Simulation summary

intermediate species in the vapor-phase ligand exchange of AlF$_3$ with Ga(CH$_3$)$_3$ producing Al(CH$_3$)F$_2$ and Ga(CH$_3$)$_2$F, singlet, with both the old and the new bonds; ωB97X-D3(BJ); Al–F distance (bond broken in the reaction) 1.75 Å; Al–F Mayer BO (bond cleaved in the reaction) 0.74; Ga–C distance (bond broken in the reaction) 2.22 Å; Ga–C Mayer BO (bond cleaved in the reaction) 0.49; d(Al–C) for the bond formed by the reaction 2.06 Å; Mayer bond order (MBO) of the Al–C bond created during the reaction 0.70
precursor complex in the gas-phase ligand metathesis of InHF$_2$ with AlH$_3$ giving InH$_2$F and AlH$_2$F, singlet; ωB97X-D3(BJ); d(Al–F) for the bond formed by the reaction 4.06 Å; Mayer bond order (MBO) of the Al–F bond created during the reaction 0.00
precursor complex in the gas-phase ligand metathesis of WO(CH$_3$)$_3$F with Al(CH$_3$)$_3$ giving WO(CH$_3$)$_4$ and Al(CH$_3$)$_2$F, singlet; ωB97X-D3(BJ); d(Al–F) for the bond formed by the reaction 1.92 Å; Mayer bond order (MBO) of the Al–F bond created during the reaction 0.37
an intermediate of the gas-phase insertion AlF3 + GeH2 → Al(GeH2F)F2, singlet, with both the old and the new bonds; ωB97X-D3(BJ); Al–F distance (bond broken in the reaction) 1.74 Å; Al–F Mayer BO (bond cleaved in the reaction) 0.74; d(Al–Ge) for the bond formed by the reaction 2.76 Å; Mayer bond order (MBO) of the Al–Ge bond created during the reaction 0.25; d(Ge–F) for the bond formed by the reaction 2.09 Å; Mayer bond order (MBO) of the Ge–F bond created during the reaction 0.32